DFT results

a-Si3N4 surface bearing 4.3 NH2 groups and 4.3 NH groups per nm², reaction Ru(tmm)(CO)3 → Ru(tmm)(CO)2* + CO (Ru(tmm)(CO)3 = tricarbonyl(trimethylenemethane)ruthenium) at a full inhibitor layer of hexafluoroacetylacetone (enol) (bound by Hhfac + NH2* → C5HO2F6* + NH3; 1.7 per nm²), 1.16 nm² supercell | r2SCAN+rVV10 (remark: an unconfirmed saddle; one patch of a glass that a learned potential made; the slab has a lower form) | reacting Ru···N separation at the transition state 2.77 Å | reacting Ru···C separation at the transition state 2.72 Å